a-InGaZnO4 (low density, 5.24 g/cc), O atom (bonded to 1 Ga and 3 Zn; 3.21 Å from the defect) at interstitial H (charge +1; as a hydroxyl; nearest metals Zn at 2.4 Å, In at 2.6 Å, Zn at 2.6 Å, Zn at 2.8 Å and In at 2.9 Å) | HSE06 on r2SCAN geometries (remark: such values missed their lab check; a learned potential made the glass) | C_Q (e²qQ/h) of ¹⁷O 3.55 MHz